Calculations on the band of the bend of OH bonded to Hf and Si (mixed with the Si-O stretch of OH bonded to Si; one mode per cell) at the reacting site after the step O-Hf(OMe)3* → O-HfH(OMe)2* + H2C=O (earlier: Hf(OMe)4 monomer binds at O-H and loses OMe as MeOH) on alpha-cristobalite SiO$_{2}$ (101) surface carrying 4.9 × 10¹⁴ single silanols/cm² (1.6 nm² cell) with r²SCAN+rVV10 (remark: the product may have lower forms) yield a share of the named motion in the band of 52 %.